We ran DFT (r2SCAN) on K4BrCl3 [Imm2] and found that its mass density is 1.772 g/cm³, its nearest-neighbor distance averaged over all atoms is 3.104 angstrom, its unit cell dimension a is 5.405 angstrom, its b-axis length is 12.64 angstrom, its lattice parameter c is 9.400 angstrom and its average distance d_avg from Cl to the 5 nearest atoms is 3.123 angstrom.